When hydroxylated m-HfO2(-111) with terminal and bridging OH coverages of 2.3 and 2.3 nm⁻² is calculated with PBEsol ΔSCF on r2SCAN+rVV10 geometries (remark: its lab check passed, but had no case like this; its calibration, in a metal, may not carry over), the BE(Hf 4f7/2) relative to E_vac for interior atoms ~5 Å beneath the surface (single-line experimental calibration) is 20.97 eV.